Simulation summary

LDA on r²SCAN+rVV10 geometries predicts that a Pca2_1 HfO2 (111) slab in vacuum (2 cation layers) (polarization along c, 1 OH⁻ adsorbed on the positive surface and 1 H⁺ on the negative surface per 45 Å² cell) (remark: not checked against measurements) has a surface formation energy (mean of both faces, relative to the crystal and free H2O at 0 K) of 1.17 J/m2, an energy above the monoclinic bulk (space group P21/c), with H2O referenced to the free molecule at 0 K of 871.2 meV per cation, an E_rel of the parent crystal (reference: bulk monoclinic P21/c) of 48.6 meV per cation and a H2O uptake energy of the bare film, normalised to the number of charge pairs placed on its faces (negative if favourable) of -1.973 eV.